Simulation summary

## bare Ge(100) p(2×2) surface with tilted dimers, Si atom (bonded to O and 3 C) of intact adsorbed SiMe3(OMe), adsorption density 0.78 nm⁻²
r2SCAN+rVV10 results
interatomic distance between bonded Si and O atoms: 1.72 Å
smallest bonded Si–C distance: 1.85 Å
longest Si–C bond: 1.86 Å
height h above the top non-H atom of the adsorbate-free slab: 2.8 Å

## trimethylsilylated α-cristobalite SiO2(101) (2.4 OSiMe3/nm², 2.4 OH/nm²), surface Si atom (bonded to O and 2 C, and to S of the adsorbate; 1.4 Å below the adsorbate-free surface's top heavy atom) beside reacted atomic S (turned into CH3S (with CH3 from the slab, on Si)), adsorption density 0.61 nm⁻²
r2SCAN+rVV10 results
remark: one of several forms of this termination; other products may be lower
interatomic distance between bonded Si and O atoms: 1.66 Å
smallest bonded Si–C distance: 1.85 Å
longest Si–C bond: 1.86 Å
bond length between surface Si and adsorbate S: 2.15 Å

## polar orthorhombic HfO2 in No. 29, Si_Hf defect, charge state -2, C1 symmetry
DFT-r2SCAN results
d_min(Si–O) at the defect: 1.748 Å
net integrated spin magnetization: 0 μ_B